Q: What does BEEF-vdW give for the cobalt silicide Co4Si in I4/m (-1.5% strain along [001], no Poisson relaxation)?
A: The density of states within about 0.2 eV of the Fermi level is 1.292 states/eV per atom, the spin polarisation near the Fermi level is -60.50 % and the largest spin moment on one atom is 1.218 μB.

Q: What does r²SCAN give for AlCa2Ge in Cmcm?
A: The density of states within about 0.2 eV of the Fermi level is 0.472 states/eV per atom.

Task: estimate the r²SCAN result for the thallium erbium telluride TlErTe2 in R-3m (remark: not the ground state; doubtful: the cell isn't fully relaxed).
Answer: density of states within about 0.2 eV of the Fermi level 1.285 states/eV per atom, mean Fermi velocity 0.312 10⁵ m/s, spin polarisation near the Fermi level -95.87 % and largest spin moment on one atom 2.836 μB

Task: estimate the BEEF-vdW result for the Mg-Au-Sn compound MgAu2Sn in P4/mmm.
Answer: density of states within about 0.2 eV of the Fermi level 0.367 states/eV per atom

Task: estimate the LDA result for GePb2Si7 in R3m (with the lattice vectors of Sn2GeSi7).
Answer: density of states within about 0.2 eV of the Fermi level 0.114 states/eV per atom

Q: What does GGA-PBEsol give for KNa2Hg3SbP in R3m (on the lattice of KNa2Au3SbP)?
A: The density of states within about 0.2 eV of the Fermi level is 0.609 states/eV per atom.

Q: What does r²SCAN give for ZrHfPt in P4/nmm?
A: The density of states within about 0.2 eV of the Fermi level is 0.508 states/eV per atom.

Task: estimate the LDA result for the Ni-Cu-Sn compound NiCu2Sn2 in P-6m2.
Answer: density of states within about 0.2 eV of the Fermi level 0.282 states/eV per atom

Task: estimate the r²SCAN result for BCMn4 in I422.
Answer: density of states within about 0.2 eV of the Fermi level 1.079 states/eV per atom

Task: estimate the optB88-vdW result for the W-Cu-Pt compound W2CuPt in Pmmm.
Answer: density of states within about 0.2 eV of the Fermi level 0.559 states/eV per atom and mean Fermi velocity 4.834 10⁵ m/s

Task: estimate the HSE result for Mo6N in P-31m.
Answer: density of states within about 0.2 eV of the Fermi level 0.607 states/eV per atom

Task: estimate the GGA-PBEsol result for the W-Mn-Al compound WMnAl in I4mm (with the lattice vectors of CrMnAl).
Answer: density of states within about 0.2 eV of the Fermi level 0.393 states/eV per atom and mean Fermi velocity 3.807 10⁵ m/s

Task: estimate the optB86b-vdW result for the strontium nickel bromide SrNiBr6 in R-3m (with the lattice vectors of RaNiBr6).
Answer: density of states within about 0.2 eV of the Fermi level 0.443 states/eV per atom

Task: estimate the HSE result for the barium titanium arsenide BaTiAs2 in P6_3/mmc.
Answer: density of states within about 0.2 eV of the Fermi level 0.173 states/eV per atom

Task: estimate the PBEsol+SOC result for Mn3FeAl4 in P4/mmm (-1.5% biaxial strain in the (110) plane).
Answer: density of states within about 0.2 eV of the Fermi level 0.743 states/eV per atom, largest spin moment on one atom 1.982 μB and largest orbital moment on one atom, in size 0.051 μB

Q: What does HSE give for the Ti-Pd-In compound Ti6PdIn in Pm-3 (remark: doubtful: the average over energy may be far from the value at the Fermi level itself, and can even change the other way)?
A: The density of states within about 0.2 eV of the Fermi level is 0.499 states/eV per atom.